Calculated properties

| formula | space group | system | theory | remark | result |
|---|---|---|---|---|---|
| RbAgS | P4/nmm | - | RPBE | - | electron band mass 0.21 mₑ |
| perovskite RbFeF3 | - | - | DFT (PBE) | not the ground state | calculated band gap 0.00 eV |
| trigonal ordered Mg0.25Hg0.5Zn0.25S | P3m1 | - | DFT (PBEsol) | - | lattice parameter a 4.025 Å; c-axis length 26.39 Å; crystallographic density Dx 5.554 g/cm³; average nearest-neighbor distance ⟨dNN⟩ 2.438 Å |
| rhombohedral ordered In0.75Ga0.25As | R3m | +1.2% uniaxial strain along [0001] | PET-OMAD-S (machine-learned potential) | - | E(ε) − E(0) 1.118 meV per atom; longitudinal stress in uniaxial tension (+) or compression (−) 1.090 GPa |